crystal	symmetry	system	method	remark	E_vac − E_VBM [eV]	experiment
MgCdZn₂S₄	P3m1	(112̄0) surface plane, 7.8-Å-thick slab	revPBE	-	6.1	-
BiScSb₂Se₂Te₄	-	two-dimensional (2D) nanosheet	PBE	doubtful	5.4	-
Cd2SnO4	-	(010) film, about 10 Å thick, with Ge for the outermost Cd	SCAN	-	6.3	-
Cd3SeTe2	Imm2	(010) surface, 6.7 Å film	PBEsol	-	5.4	-
InBr	Cmcm	two-dimensional (2D) nanosheet, 1 ML	LDA	-	5.3	-
NaLiAsPN4	I-4	(100) surface, 12.4 Å film	revPBE	-	4.2	-
rutile HfO₂	P4₂/mnm	(001) surface plane, 4.8-Å-thick slab	LAK	-	5.1	-
ordered Mg₀.₅Zn₀.₅O	P3m1	(112̄0) surface plane, 8.2-Å-thick slab	HSE06@PBE	-	7.2	-
cubic GaAs	-	(110) surface plane, 16.3-Å-thick slab	HSE06@PBE	-	5.2	ionisation energy = 5.5 eV (zinc blende, single crystal, (110) face, cleaved in UHV)
HgZnSe2	P63mc	(10-10) surface, 10.8 Å film	PBE+D4	-	5.3	-
marcasite FeTe₂	-	(001) surface plane, 9.7-Å-thick slab	r2SCAN	doubtful	4.9	-
PbZnO₂	P4mm	two-dimensional (2D) nanosheet, 3L	LDA	doubtful	4.4	-
ordered PbTe₀.₅S₀.₅	R3̄m	(112̄0) surface plane, 6.5-Å-thick slab	r2SCAN	-	4.5	-
ferroelectric NaNO₂	-	(010) surface plane, 13.5-Å-thick slab	PBEsol	-	6.3	-
BaCdAsF	P4/nmm	(100) surface plane, 8.8-Å-thick slab	PBE0@PBE	-	4.2	-
SbAsO4	P21/m	sheet, 1 layer	PBEsol+D3(BJ)	-	6.5	-
BaCO₃	Pnma	(001) surface plane, 4.4-Å-thick slab	PBE+D3	-	4.5	-
AlFeP₂S₆	-	two-dimensional (2D) nanosheet	LAK	-	4.3	-
SnCdSeTe	R3m	(112̄0) surface plane, 4.3-Å-thick slab	r2SCAN	-	5.3	-
TlTaS3	Pnma	(010) surface, 7.1 Å film	LAK	-	6.3	-
In2GaP2As	P3m1	(11-20) surface, 8.2 Å film	PBE	-	5.1	-
Mg2SnS3	Immm	(010) surface, 5.5 Å film	HSE06	-	5.2	-
alpha-cristobalite-like CO2	P41212	(100) surface, 4.0 Å film	PBE	-	7.4	-
Mg₂Zn₂S₃Se	P3m1	(112̄0) surface plane, 5.9-Å-thick slab	r2SCAN	-	6.2	-
β-Si₃N₄	-	(0001) surface plane, 4.4-Å-thick slab	PBE0@PBE	-	7.1	-
CdTe	-	thin (101̄0)-oriented layer, approximately 12 Å thick, with S on the outermost Te sites	PBEsol	-	5.5	-
chalcopyrite CdGeAs₂	-	(110) surface plane, 6.3-Å-thick slab	HSE06+D3(BJ)	-	5.5	-
ordered Sn₀.₂₅Si₀.₇₅	C2/m	(110) surface plane, 11.6 Å slab, dangling bonds saturated with H	PBE0@PBE	-	5.4	-
alpha-SnO	-	two-dimensional (2D) nanosheet, 4L	optB86b-vdW	-	4.4	SnO (P4/nmm): ionisation energy = 4.65 eV (film, p-type, measured in air, photoelectron spectroscopy in air)
Lu₄S₅O	C2	(100) surface plane, 19.6-Å-thick slab	r2SCAN	-	5.8	-
SnO₂	P3̄m1	two-dimensional (2D) nanosheet, 3L	HSE06@PBE	-	9.6	SnO2 (P42/mnm): ionisation energy = 7.9 eV (valence band maximum relative to vacuum)
stishovite (SiO2)	P42/mnm	(001) surface, 9.4 Å film	LAK	-	7.1	SiO2 (amorphous): ionisation energy = 9.4 eV